Computed values

Task: estimate the DFT-r2SCAN result for C on O's site next to La on Hf's site in monoclinic HfO2 [P21/c] (charge +3, on the O site with 3 Hf at 2.04 to 2.14 Å) (remark: such values missed their lab check).
Answer: initial-state ΔEB(O 1s) w.r.t. perfect crystal (one atom at r = 2.9 Å from defect center, 2nd highest value of 3 site types at this r) 0.57 eV, O 1s binding energy shift from the defect-free crystal in the initial-state approximation, for one atom 2.9 Å from the defect centre (highest value of 3 site types at this distance) 3.27 eV, initial-state chemical shift of the oxygen 1s binding energy for one atom 3.3 Å from the centre of the defect, referenced to the perfect lattice 0.17 eV, initial-state chemical shift of the oxygen 1s binding energy for one atom 3.5 Å from the centre of the defect, referenced to the perfect lattice 0.86 eV, initial-state O 1s ΔBE referenced to the defect-free host (1 atom, distance to defect center 3.7 Å, algebraic minimum over 2 nonequivalent sites at that distance) 0.24 eV and O 1s BE(defective) − BE(pristine), initial state only, single atom, higher-valued of 2 kinds of site at 3.7 Å from the defect centre 0.69 eV